Simulation summary

- CeCo2GeC (Cmcm): r2SCAN meta-GGA modulus of elasticity in shear 82 GPa, modulus of elasticity in tension 208 GPa
- Zr$_3$Co (P$\bar{3}$m1): r2SCAN meta-GGA modulus of elasticity in shear 27 GPa, modulus of elasticity in tension 75 GPa
- YW15C16 (Fmm2): r2SCAN meta-GGA modulus of elasticity in shear 241 GPa, modulus of elasticity in tension 593 GPa
- W$_2$CoB$_2$ (Immm): r2SCAN meta-GGA modulus of elasticity in shear 228 GPa, modulus of elasticity in tension 564 GPa
- Tm$_2$Co$_3$Si (P6$_3$/mmc): r2SCAN meta-GGA modulus of elasticity in shear 56 GPa, modulus of elasticity in tension 145 GPa
- TaSi (Cmcm): r2SCAN meta-GGA modulus of elasticity in shear 106 GPa, modulus of elasticity in tension 273 GPa
- SrMn$_2$F$_6$ (P$\bar{3}$1m): r2SCAN+U modulus of elasticity in shear 23 GPa, modulus of elasticity in tension 62 GPa
- Ba$_3$ZnO$_4$ (R$\bar{3}$c): r2SCAN+rVV10 modulus of elasticity in shear 36 GPa, modulus of elasticity in tension 94 GPa
- Pb2Mn3O8 (C2/m): r2SCAN+rVV10 modulus of elasticity in shear 40 GPa, modulus of elasticity in tension 103 GPa
- CaRu$_2$P$_2$ (I4/mmm): r2SCAN meta-GGA modulus of elasticity in shear 82 GPa, modulus of elasticity in tension 195 GPa
- Fe$_3$Co$_4$Al (P4/mmm): r2SCAN meta-GGA modulus of elasticity in shear 122 GPa, modulus of elasticity in tension 304 GPa
- defect chalcopyrite CdGa2S4 (I-4): r2SCAN meta-GGA modulus of elasticity in shear 23 GPa, modulus of elasticity in tension 59 GPa